| crystal | space group | case | theory | volume per atom [Å3/atom] |
|---|---|---|---|---|
| trigonal In₄N₃Sb | P3m1 | P = 2 GPa | PBEsol | 18.7 |